Simulation summary

formula & system & method & remark & net W growth per cycle (300 °C) [atoms/nm²] & net W growth per cycle (400 °C) [atoms/nm²] \\
\hline
thermal ALD of tungsten films on W(110) from WOF4, with NH3 as the second reactant & doses: 10 Pa for 2 s then 100 Pa for 10 s, with 5 s purges & a mean-field microkinetic model on rev-vdW-DF2 (worse than guessing on published processes) & this model missed its lab check; saturation is unsure, as dense layers rebuild the surface; no growth of W; that may be false, as this functional puts deposition too far uphill & 0.00 & 0.0089 \\